Calculated properties

formula	system	theory	remark	result
overlayer of C atoms on the mixed Si/Ti termination of C54-type TiSi₂(131) (axes chosen so that a < b < c)	supercell area of 1.11 nm²	optB88-vdW//rev-vdW-DF2	not checked against measurements; the surface itself rearranges	adsorbate formation energy averaged over the layer, 0.9 nm⁻², with chemical potentials set by CH₄(g) and H₂(g) 1.64 eV; adsorbate formation energy averaged over the layer, 5.4 nm⁻², with chemical potentials set by CH₄(g) and H₂(g) 1.75 eV; adsorbate formation energy averaged over the layer, 7.2 nm⁻², with chemical potentials set by CH₄(g) and H₂(g) 1.84 eV; adsorbate formation energy averaged over the layer, 12.7 nm⁻², with chemical potentials set by CH₄(g) and H₂(g) 2.01 eV
Si-terminated TaSi₂(101̄2) with an adlayer of NH₂	supercell area of 1.53 nm²	r2SCAN+rVV10//rev-vdW-DF2	not checked against measurements; the surface itself rearranges; lies above a mixture of thinner and denser layers in rev-vdW-DF2; may be far too high, as forms that rebuild the surface were set aside	adsorbate formation energy averaged over the layer, 14.4 nm⁻², with chemical potentials set by NH₃(g) and H₂(g) -0.39 eV